Calculated properties

We ran r²SCAN on CaF2 (Pnma) and found that its harmonic average of the effective mass of holes over crystal directions is 2.263 m0.

When La5YC3Se3 (Cm) is calculated with r2SCAN+SOC, the calculated electronic band gap is 0.35 eV.

We ran HSE on a substitutional Al impurity at the Co site in C15 TaCo2 (substitution level 1/16) (remark: doubtful: the run may have ended in a false, metastable or unconverged electronic or spin state) and found that its density of states within about 0.4 eV of the Fermi energy is 0.522 states/eV per atom, its spin polarization near the Fermi level is 13.11 %, its net spin magnetisation per cell is 33.28 μB and its maximum atom-resolved spin moment is 2.209 μB.

When BiInSb2Se6 (Cm) is calculated with r2SCAN+D4, the ΔEf is -0.41 eV atom⁻¹.

When a (11-20) slab of Cd2HgZn2Se5 (R3m) (6.3 Å thick layer) is calculated with SG4 (remark: doubtful: it includes the strain energy of another functional's geometry), the surface formation energy is 0.28 J/m^2.

We ran r2SCAN+SOC on a (10-10) slab of Y6GaSn2 (P-62m) (7.1 Å thick layer) and found that its WF is 3.08 eV.

When Sc3RhCo2 (P4/mmm) is calculated with vdW-DF, the calculated electronic band gap is 0.00 eV.

When the (100) surface of inverse trirutile Cr2WO6 (P42/mnm) (6.8 Å film) is calculated with HSE (remark: not the ground state), the mean nearest-neighbour distance is 1.864 Å, the distance between the top and bottom atomic planes of the slab is 6.516 Å and the min. internuclear distance is 1.795 Å.

We ran GGA-PBEsol on a (110) slab of Sc8C2N3 (C2/m) (11.0 Å thick layer) and found that its surface formation energy is 1.68 J/m^2.

When a substitutional Pt impurity at the Pd site (next to 4 Mg and 8 Pd) in MgCoPd6 (P4/mmm) (substitution level 1/24) is calculated with optB88-vdW, the density of states within about 0.4 eV of the Fermi energy is 1.106 states/eV per atom, the spin polarization near the Fermi level is -35.12 %, the net spin magnetisation per cell is 11.55 μB and the maximum atom-resolved spin moment is 1.948 μB.

When a substitutional In impurity at the Pb site in lead tetraborate (PbB4O7) (Pmn21) (substitution level 1/4) is calculated with LDA, the net spin magnetisation per cell is 0.991 μB and the maximum atom-resolved spin moment is 0.444 μB.

When a substitutional Sb impurity at the Te site in Cd2HgSe2Te (P3m1) (substitution level 1/4) is calculated with GGA-PBEsol, the substitution energy is 0.87 eV.